{"compound": "molybdenum nickel silicide (MoNi9Si2)", "space_group": "P4/mmm", "method": "r2SCAN", "mean Bader charge (Mo) [e]": 0.77, "mean Bader charge (Ni) [e]": -0.17, "mean Bader charge (Si) [e]": 0.38}
{"compound": "gold indium silicide (Au8In2Si)", "space_group": "Cm", "method": "r2SCAN", "mean Bader charge (Au) [e]": -0.36, "mean Bader charge (In) [e]": 0.86, "mean Bader charge (Si) [e]": 1.14}
{"compound": "intermetallic Nb2W3Mo6", "space_group": "C2/m", "method": "r2SCAN", "mean Bader charge (Nb) [e]": 0.54, "mean Bader charge (W) [e]": -0.32, "mean Bader charge (Mo) [e]": -0.02}
{"compound": "intermetallic TiCu3Zn4", "space_group": "P4/mmm", "method": "r2SCAN", "mean Bader charge (Ti) [e]": 1.25, "mean Bader charge (Cu) [e]": -0.28, "mean Bader charge (Zn) [e]": -0.11}
{"compound": "Ba1 Cr1 O6 Te1", "space_group": "C2", "method": "r2SCAN", "mean Bader charge (Ba) [e]": 1.72, "mean Bader charge (Cr) [e]": 2.07, "mean Bader charge (Te) [e]": 3.38, "mean Bader charge (O) [e]": -1.19}
{"compound": "intermetallic La8Zn2Al", "space_group": "C2/m", "method": "r2SCAN", "mean Bader charge (La) [e]": 0.54, "mean Bader charge (Zn) [e]": -1.32, "mean Bader charge (Al) [e]": -1.69}
{"compound": "La8CoRh5", "space_group": "I-4", "method": "r2SCAN", "mean Bader charge (La) [e]": 1.20, "mean Bader charge (Co) [e]": -1.44, "mean Bader charge (Rh) [e]": -1.62}
{"compound": "potassium aluminum selenide (K3AlSe3)", "space_group": "P21/c", "method": "r2SCAN+rVV10", "mean Bader charge (K) [e]": 0.80, "mean Bader charge (Al) [e]": 2.21, "mean Bader charge (Se) [e]": -1.54}
{"compound": "LaMo2SbO9", "space_group": "C2/c", "method": "r2SCAN", "mean Bader charge (La) [e]": 2.34, "mean Bader charge (Mo) [e]": 2.74, "mean Bader charge (Sb) [e]": 2.01, "mean Bader charge (O) [e]": -1.09}
{"compound": "Ti6Fe5Rh", "space_group": "Cmmm", "method": "r2SCAN", "mean Bader charge (Ti) [e]": 1.29, "mean Bader charge (Fe) [e]": -1.19, "mean Bader charge (Rh) [e]": -1.79}
{"compound": "Ag2 Fe1 K1 O8 V2", "space_group": "P-3", "method": "r2SCAN+U", "mean Bader charge (K) [e]": 0.88, "mean Bader charge (Ag) [e]": 0.70, "mean Bader charge (Fe) [e]": 2.02, "mean Bader charge (V) [e]": 2.25, "mean Bader charge (O) [e]": -1.10}
{"compound": "CmPt2", "space_group": "Fd-3m", "method": "r2SCAN", "mean Bader charge (Cm) [e]": 1.47, "mean Bader charge (Pt) [e]": -0.74}